Computed values

Q: What does harmonic transition-state theory on r2SCAN+rVV10//rev-vdW-DF2 give for O₂* dissociation to 2 O* on Rh(111) pre-covered with 6.0 O atoms/nm² (supercell area of 1.01 nm²) (remark: the same calculation in rev-vdW-DF2 missed its lab check on clean surfaces' barriers; any barrier to entering the layer is left out; the slab's lower magnetic state isn't used)?
A: The log10 of the reaction probability per collision from the gas (300 °C, if the layer doesn't block it) is 0.0.

Task: estimate the harmonic transition-state theory on r2SCAN+rVV10//rev-vdW-DF2 result for the surface reaction MoF₆_ads → MoF₅_ads + F_ads on Mo(321) with 10.8 × 10¹⁴ cm⁻² of preadsorbed H (supercell area of 1.11 nm²) (remark: the same calculation in rev-vdW-DF2 missed its lab check on clean surfaces' barriers; may be too fast, as any rise to the separated fragments isn't counted; further bonds break past the saddle).
Answer: log10 of the reaction probability per collision from the gas (300 °C, if the layer doesn't block it) 0.0

Q: What does harmonic transition-state theory on r2SCAN+rVV10//rev-vdW-DF2 give for the reaction Ir(MeCp)(chd)* → Ir(chd)* + (MeCp)* on Ir(111) precovered with 5.0 O per nm² (1.61 nm² cell, chd: 1,3-cyclohexadiene) (remark: the same calculation in rev-vdW-DF2 missed its lab check on clean surfaces' barriers; the barrier may be too high, as the path starts above the reactants' lowest state; any barrier to entering the layer is left out; DFT didn't follow the whole path; may be too fast, as any rise to the separated fragments isn't counted)?
A: The log10 of the reaction probability per collision from the gas (300 °C, if the layer doesn't block it) is 0.0.

Q: What does harmonic transition-state theory on RPBE//rev-vdW-DF2 give for Si₃H₈* dissociation to SiH₃SiH₂* + SiH₃* over the Ru/Si-terminated CsCl-type RuSi(110) slab (remark: the barrier may be too low, as DFT didn't follow the whole path; it probably has a faster way to split)?
A: The log10 of the reaction probability per collision from the gas (300 °C) is 0.0.

Task: estimate the harmonic transition-state theory on RPBE//rev-vdW-DF2 result for the reaction Ru(EtCp)(dmpd)* → Ru(cyclo[C(CHCH3)CHCHCHCH])(dmpd)* + H* on Ru(0001) precovered with 1.3 dmpd per nm² (1.59 nm² cell, dmpd: 2,4-dimethylpentadienyl) (remark: any barrier to entering the layer is left out; may be too fast, as any rise to the separated fragments isn't counted).
Answer: log10 of the reaction probability per collision from the gas (300 °C, if the layer doesn't block it) -21.6

Q: What does harmonic transition-state theory on r2SCAN+rVV10//rev-vdW-DF2 give for the reaction H2* → 2 H* on Si-terminated tetragonal MoSi2(112) precovered with 16.9 Si per nm² (1.24 nm² cell) (remark: the same calculation in rev-vdW-DF2 missed its lab check on clean surfaces' barriers; the layer has a lower arrangement that the search missed; the surface itself rearranges; counts from the reactant's rearranged layer)?
A: The log10 of the reaction probability per collision from the gas (300 °C) is -7.6.

Q: What does harmonic transition-state theory on r2SCAN+rVV10//rev-vdW-DF2 give for the reaction Cu(hfac)(vtms)* → Cu(vtms)* + hfac* on Al-terminated θ-CuAl2(001) precovered with 21.9 Cu per nm² (1.83 nm² cell, hfac: hexafluoroacetylacetonate, vtms: vinyltrimethylsilane, SiC5H12) (remark: the same calculation in rev-vdW-DF2 missed its lab check on clean surfaces' barriers; the saddle has no imaginary mode on a rigid slab; the surface itself rearranges; counts from the reactant's rearranged layer; the layer is metastable; may be too fast, as any rise to the separated fragments isn't counted)?
A: The log10 of the reaction probability per collision from the gas (300 °C) is 0.0.

Q: What does harmonic transition-state theory on r2SCAN+rVV10//rev-vdW-DF2 give for the reaction Ni(CO)4* → Ni(CO)3* + CO* on Ni/Si-terminated NiSi(111) precovered with 2.6 H per nm² (supercell area of 1.16 nm²) (remark: the same calculation in rev-vdW-DF2 missed its lab check on clean surfaces' barriers; only an estimate, as no saddle converged; may be too fast, as any rise to the separated fragments isn't counted)?
A: The log10 of the reaction probability per collision from the gas (300 °C, if the layer doesn't block it) is 0.0.

Task: estimate the harmonic transition-state theory on optB88-vdW//rev-vdW-DF2 result for the reaction Ti(N(CH3)2)2Cl2* → Ti(N(CH3)2)Cl2* + N(CH3)2* on Si-terminated C54-TiSi2(111) precovered with 17.6 Si per nm² (supercell area of 1.36 nm²) (remark: the same calculation in rev-vdW-DF2 missed its lab check on clean surfaces' barriers; the layer has a lower arrangement that the search missed; the saddle has no imaginary mode on a rigid slab; counts from the reactant's rearranged layer; the search may have missed a lower arrangement of the layer; DFT didn't follow the whole path).
Answer: log10 of the reaction probability per collision from the gas (300 °C) 0.0

Task: estimate the harmonic transition-state theory on rev-vdW-DF2 result for the elementary step AlH₂F* → AlH₂* + F* at the Al/Ir-terminated (110) surface of IrAl (remark: this method missed its lab check on barriers; the saddle has no imaginary mode on a rigid slab).
Answer: log10 of the reaction probability per collision from the gas (300 °C) 0.0

Task: estimate the harmonic transition-state theory on rev-vdW-DF2 result for the elementary step AlCl₂I* → AlClI* + Cl* at the Al/Rh-terminated (110) surface of RhAl (remark: this method missed its lab check on barriers; the saddle has no imaginary mode on a rigid slab).
Answer: log10 of the reaction probability per collision from the gas (300 °C) 0.0